Simulation summary

1. trigonal calcium silver sulfide CaAg2S2 [P-3m1], (11-20) surface plane, film 6.2 angstroms in thickness: HISS electron affinity 3.2 eV
2. orthorhombic beryllium mercury zinc telluride BeHgZn3Te5 [Imm2]: HSE06 computed band gap 1.8 eV
3. ZrGe3, (001) film, about 10 Å thick, with Sc for the outermost Zr: PBEsol mean distance to the nearest neighbour 2.578 Å, height between the outermost atoms 7.800 Å, distance from a replaced site to the nearest atom of the rest of the film 2.753 Å
4. triclinic Bi4Sb2Se4Te5 [P1], point defect Pb_{Sb} (next to 4 Se and 2 Te), sublattice concentration 1/4: r²SCAN+rVV10 substitution energy -0.5 eV
5. trigonal barium zinc oxysulfide (BaZnOS) [P3m1], point defect Cl_{O}, sublattice concentration 1/9: vdW-DF-C09 (remark: doubtful: it includes the strain energy of another functional's geometry) substitution energy 2.7 eV
6. orthorhombic intermetallic Au5Cu6Zn [Immm], (001) surface plane, film 5.9 angstroms in thickness: AM05 (remark: doubtful) density of states within about 0.2 eV of the Fermi level 0.352 states/eV per atom
7. tetragonal potassium indium bromide K3InBr4 [I4/mmm], point defect V_{In}⁰, periodic cell with 32 atoms: DD-PBE0 computed gap between filled and empty levels 1.915 eV, net spin moment of the cell 1 μB, largest spin moment on one atom 0.396 μB
8. cubic intermetallic VCrRuGa [F-43m], (110) surface plane, film 4.2 angstroms in thickness: PBEsol+SOC (remark: doubtful) net magnetic moment 0.6 μB/atom
9. intermetallic SmCd2, (10-10)-oriented film, ca. 9 Å thick, outermost cadmium exchanged for lithium: PBEsol computed band gap 0.0 eV
10. tetragonal intermetallic IrSn4 [P4/nbm], (100) surface plane, film 9.5 angstroms in thickness: HSE06 (remark: doubtful) density of states within about 0.2 eV of the Fermi level 0.505 states/eV per atom
11. rhombohedral potassium tribromide (KBr3) [R-3m], point defect Cl_{Br} (2-fold site), sublattice concentration 1/24: HSE06 computed widest gap near the Fermi level 3.201 eV, computed gap between filled and empty levels 3.201 eV
12. monoclinic C6CrNb2V3W2 [Pm]: HSE06 volume 10 Å³/atom
13. orthorhombic intermetallic Co5PtAl6 [Cmmm], point defect V_{Co}⁰ (site 2 of 3), periodic cell with 36 atoms: r2SCAN density of states within about 0.4 eV of the Fermi level 0.365 states/eV per atom, spin polarisation near the Fermi level 29.71 %, net spin moment of the cell 5.649 μB, largest spin moment on one atom 0.872 μB
14. monoclinic zirconium platinum selenide Zr2Pt3Se10 [C2/m], 2D form, 2 layers thick: HSEsol+SOC computed band gap 1.1 eV
15. Na2MnTiS4 [P2/m], Ag substituting for Mn, 1 in 4: r2SCAN density of states within about 0.4 eV of the Fermi level 0.261 states/eV per atom, spin polarisation near the Fermi level 11.17 %, net spin moment of the cell 4.426 μB, largest spin moment on one atom 4.295 μB
16. intermetallic Ti2TaBi, (110)-oriented film, ca. 12 Å thick, outermost bismuth exchanged for phosphorus: HSE06 computed band gap 0.0 eV
17. In2Al2BAs5 [Cm]: PBEsol mean electron effective mass 0.33 m_e
18. orthorhombic intermetallic CdAg5Al10 [Imm2], middle pair: HSE06 (remark: doubtful) density of states within about 0.4 eV of the Fermi level 0.323 states/eV per atom
19. YbIn3 [Pm-3m], (111) surface, 7.9 Å film: HSE06 work function 3.7 eV
20. monoclinic intermetallic W2Ru3Ir3 [Pm], point defect W_{Ir}⁰ (site 1 of 3), 32-atom supercell, elemental reference states: PBEsol formation energy 1.4 eV
21. monoclinic intermetallic NbAl4 [Cm]: r2SCAN density 3.981 g/cm³, mean distance to the nearest neighbour 2.674 Å, lattice constant a 5.359 Å, lattice constant b 17.98 Å, lattice constant c 5.302 Å, β of the conventional cell 100.3 °
22. tetragonal intermetallic Fe8Pt [I4/mmm], (100) surface plane, film 4.3 angstroms in thickness: PBEsol+DMFT largest lasting moment of a d shell in the paramagnet 2.724 μB, largest instantaneous moment of a d shell 2.878 μB
23. tetragonal palladium aluminum silicide PdAl4Si [I4_1/amd], (110) surface plane, film 4.2 angstroms in thickness: PBEsol surface energy 1.2 J/m2
24. trigonal Al2AsGa2P3 [P3m1], (11-20) surface plane, film 9.7 angstroms in thickness: LDA (remark: doubtful: it includes the strain energy of another functional's geometry) surface energy 0.9 J/m2
25. B2 CoGa [Pm-3m], point defect Au_{Co}, sublattice concentration 1/16: r²SCAN+rVV10 density of states within about 0.4 eV of the Fermi level 0.451 states/eV per atom, spin polarisation near the Fermi level 10.39 %, net spin moment of the cell 8.954 μB, largest spin moment on one atom 0.848 μB
26. tetragonal intermetallic IrPdZnSn [I-4m2], point defect V_{Ir}⁰, periodic cell with 32 atoms: r²SCAN+D3(BJ) density of states within about 0.4 eV of the Fermi level 0.355 states/eV per atom
27. intermetallic AuCu2Zn, (110)-oriented film, ~9 Å slab cut parallel to {101} of the tetragonal parent structure, with Hg occupying the outermost Au sites: HSE06 (remark: doubtful) work function 4.6 eV
28. cubic intermetallic CoFe [Pm-3m], point defect Rh_{Fe}, sublattice concentration 1/16: MS-PBEl density of states within about 0.4 eV of the Fermi level 0.523 states/eV per atom, spin polarisation near the Fermi level -44.87 %, net spin moment of the cell 72.17 μB, largest spin moment on one atom 2.896 μB
29. GeTe2 [I-42d], B substituting for Ge, 1 in 16: PBEsol mean distance from the doped site to its 4 nearest neighbours 2.265 Å
30. orthorhombic yttrium iridium germanide YIrGe [Pnma], (010) surface plane, film 4.3 angstroms in thickness: r2SCAN density of states within about 0.2 eV of the Fermi level 0.744 states/eV per atom
31. trigonal intermetallic Pd7Cu4Ga [P-3m1], (10-10) surface plane, film 3.7 angstroms in thickness: PBEsol surface energy 1.9 J/m2
32. PtCo7Si3Ge [Pm]: HSE06 density of states within about 0.4 eV of the Fermi level 0.199 states/eV per atom, spin polarisation near the Fermi level 14.41 %, largest spin moment on one atom 1.683 μB